Simulation summary

RPA, on RPBE's structures gives SrCu4P3(001) surface (P4/mmm) a RPA adsorption energy of CO of -0.23 eV.